DFT results

1. GeSi3 [C2/m]: GGA-PBE minimum interatomic distance excluding H atoms 2.372 Å
2. SiGe [C2/c]: GGA-PBEsol minimum interatomic distance excluding H atoms 2.355 Å